Calculated properties

- the gas-phase ligand exchange RhCl3 + SiH(CH3)3 → RhHCl2 + SiCl(CH3)3: ωB97X-D3(BJ) length of the newly formed Rh–H bond in the first product 1.51 angstrom, BO_Mayer(Rh–H) of the new bond in product 1 0.94, Hirshfeld atomic charge of rhodium in product 1 0.44 e, Si-Cl distance (new bond, second product) 2.08 angstrom, Mayer bond index for the Si-Cl bond formed in the second product 1.09, Hirshfeld charge of the silicon atom in the second product 0.39 e